DFT results

Task: estimate the r2SCAN+rVV10 result for Sr3GaSb3 (space group P21/c).
Answer: effective mass of holes at 14° to the c-axis 0.25 mₑ, hole effective mass at 14° from the normal to the bc plane 0.62 mₑ and hole eff. mass (b direction) 0.63 mₑ

Q: What does r2SCAN+rVV10 give for rhombohedral Ca2SeI2 (space group R-3m)?
A: The mh (∥ ab) is 1.6 mₑ and the hole effective mass along c is 0.58 mₑ.

Task: estimate the r2SCAN+rVV10 result for LiBBr4 (space group P-42c).
Answer: mh (∥ ab) 3.2 mₑ and hole effective mass along c 1.6 mₑ

Task: estimate the r2SCAN+U+rVV10 result for monoclinic VTlCsCl6 (space group C2).
Answer: mh* along a 0.58 mₑ, hole eff. mass (b direction) 11 mₑ and out-of-plane hole effective mass (⊥ ab) 12 mₑ

Task: estimate the r2SCAN result for triclinic W2AgBaO8 (space group P-1).
Answer: hole mass along an axis tilted 8° from [110] 0.31 mₑ and hole mass along an axis tilted 6° from [1−10] 1.6 mₑ

Q: What does r2SCAN+rVV10 give for rhombohedral Ca3GeCl8 (space group R-3m)?
A: The mh (∥ ab) is 1.9 mₑ and the hole effective mass along c is 3.9 mₑ.

Task: estimate the r2SCAN result for NaAgZrS3 (space group P21/m).
Answer: hole eff. mass (b direction) 0.67 mₑ and mh* along [101] 2.2 mₑ

Task: estimate the r2SCAN+rVV10 result for triclinic C18H14BrNO2 (space group P-1).
Answer: hole mass along an axis tilted 10° from [111] 6.7 mₑ and hole mass along an axis tilted 29° from [10−1] 7.6 mₑ

Q: What does r2SCAN+rVV10 give for Tl3Y3NpSe8 (space group R-3m)?
A: The mh (∥ ab) is 0.59 mₑ and the hole effective mass along c is 0.21 mₑ.

Q: What does r2SCAN give for orthorhombic PuK3O4 (space group Cmmm)?
A: The hole effective mass along c is 2.6 mₑ and the mh* along a is 38 mₑ.

Task: estimate the r2SCAN+rVV10 result for BaSeS2 (space group P-421m).
Answer: mh (∥ ab) 1.5 mₑ and hole effective mass along c 1.4 mₑ

Q: What does r2SCAN+rVV10 give for Rb3DyBi2Te6 (space group C2/m)?
A: The hole eff. mass (b direction) is 0.71 mₑ, the mh* along a is 0.72 mₑ and the out-of-plane hole effective mass (⊥ ab) is 20 mₑ.

Q: What does r2SCAN+rVV10 give for orthorhombic NaCs3Te2 (space group Ibam)?
A: The hole effective mass along c is 1.0 mₑ, the mh* along a is 3.2 mₑ and the hole eff. mass (b direction) is 36 mₑ.

Task: estimate the r2SCAN result for tetragonal VK2RbO4 (space group I-42m).
Answer: mh (∥ ab) 4.8 mₑ

Task: estimate the r2SCAN+rVV10 result for tetragonal BaO10 (space group P4/mmm).
Answer: mh (∥ ab) 2.1 mₑ

Q: What does r2SCAN+U+rVV10 give for monoclinic ThFeBr6 (space group C2/c)?
A: The mh* along a is 5.9 mₑ.